crystal	space group	method	direct absorption edge (α = 1 μm⁻¹) [eV]	calculated absorption onset energy minus bandgap [eV]	direct absorption edge (α = 10 μm⁻¹) [eV]	linear absorption coefficient (direct transitions, 589 nm) [per μm]	theoretical maximum power conversion efficiency of a 0.5 μm thick solar cell from direct absorption [%]
K2NaH2Cl	P4/mmm, no. 123	r2SCAN shifted to the HSE06 gap	5.33	1.92	5.64	0.00	0.0
Sr3(BO3)2	Pnnm, no. 58	r2SCAN shifted to the HSE06 gap	6.10	0.80	6.52	0.00	0.0
Zn2NiF6	C2/m	r2SCAN+U shifted to the HSE06 gap	6.36	0.43	7.23	0.00	0.0
MoO2F2	Pmc21, no. 26	r2SCAN+rVV10 shifted to the HSE06 gap	5.08	1.06	5.17	0.00	0.0
Tl2(HF2)2F	P-1, no. 2	r2SCAN shifted to the HSE06 gap	3.80	0.26	3.81	0.00	0.2
C9H13N3O	P-1, no. 2	r2SCAN+rVV10 shifted to the HSE06 gap	4.18	0.01	4.41	0.00	0.0
CsRbCeF6	P-31c, no. 163	r2SCAN shifted to the HSE06 gap	5.79	0.30	6.01	0.00	0.0
C18H34N4O6	P-1, no. 2	r2SCAN+rVV10 shifted to the HSE06 gap	4.93	0.00	5.21	0.00	0.0
Ba2Cm(BO3)2Cl	P21/m, no. 11	r2SCAN shifted to the HSE06 gap	5.76	0.63	6.84	0.00	0.0
KPuGe2Br8	P-1, no. 2	r2SCAN+rVV10 shifted to the HSE06 gap	3.23	0.28	4.66	0.00	1.4
KNa2BiCl6	R3, no. 146	r2SCAN+rVV10 shifted to the HSE06 gap	5.13	0.05	5.26	0.00	0.0
C19H14Cl2O3	P21, no. 4	r2SCAN+rVV10 shifted to the HSE06 gap	4.44	0.05	4.54	0.00	0.0